DFT-HSE06 gives a Br atom occupying a F lattice site in rhodium trifluoride (RhF₃) (space group Fd3̄m) (1 out of 24) a lattice constant a of 10.39 Å, a mean distance from the doped site to its 2 nearest neighbours of 2.364 Å and a change in volume per atom of 2.708 %.